Computed values

hexagonal CdS (cadmium monosulfide) in P63/mmc, (10-10) facet, 13.2 Å film | WC (remark: doubtful: it includes the strain energy of another functional's geometry) | surface energy γ 0.55 J m-2
rhombohedral Al3 Ni2 in R-3m, (0001) facet, 9.9 Å film | EAM (force field) | surface energy γ 1.20 J m-2